Computed values

Q: What does r2SCAN give for Na substituting for Ba (site 2 of 2) in 9R-BaRuO3 (space group R-3m) (1 in 6)?
A: The cell length a is 5.732 Å, the lattice constant c is 21.50 Å, the ⟨d_NN⟩ (dopant site, 12-fold coordination) is 2.927 Å and the relative change in volume per atom is -0.954 %.

Task: estimate the PET-OMat-S (machine-learned potential) result for HfZr3Co4Zn2 (space group C2).
Answer: polycrystalline transverse sound velocity 2.088 km/s and Debye characteristic temperature from elastic data 279.6 K

Task: estimate the PBEsol result for Co substituting for Zn in chalcopyrite ZnSnAs2 (space group I-42d) (1 in 10) (remark: doubtful).
Answer: substitution energy 1.07 eV

Task: estimate the HSE06 result for a Ga dopant on a Ge site (site 2 of 2) in MgSnGe2O6 (space group R3) (site fraction 1/8).
Answer: calculated largest gap near E_F 3.552 eV and calculated HOMO-LUMO energy gap ΔE_HL 0.000 eV

Q: What does HSE06+D3 give for a two-dimensional (2D) nanosheet of Sb2SeTe2 (space group P-1) (2 ML)?
A: The valence band maximum below the vacuum level is 5.12 eV.

Task: estimate the r2SCAN result for an Os dopant on a Fe site in Ta3W2Fe (space group P4/mmm) (site fraction 1/4).
Answer: cell length a 3.196 Å, lattice constant c 9.527 Å, ⟨d_NN⟩ (dopant site, 8-fold coordination) 2.738 Å and relative change in volume per atom 0.851 %

Q: What does AM05 give for MgNi2 (space group Fd-3m)?
A: The average DOS within approximately ±0.4 eV of the Fermi level is 0.893 states/eV per atom.

Q: What does PBEsol give for Zr2TaFe (space group P4mm)?
A: The magnetic moment per atom is 0.16 Bohr magnetons per atom.

Q: What does PBEsol give for BaNiSn (space group P2_13)?
A: The atomic volume is 26.8 Å3/atom.

Q: What does r2SCAN+D3(BJ)-ATM give for Sc6BiO12 (space group R-3)?
A: The atomic volume is 11.7 Å3/atom.

Task: estimate the AM05 result for the (110) face of BaScCuTe3 (space group P2_1/m) (7.6 Å slab).
Answer: valence band maximum below the vacuum level 3.95 eV

Q: What does PBEsol give for Sc2Cu2Al2InSn (space group Cmmm)?
A: The calculated energy gap is 0.00 eV.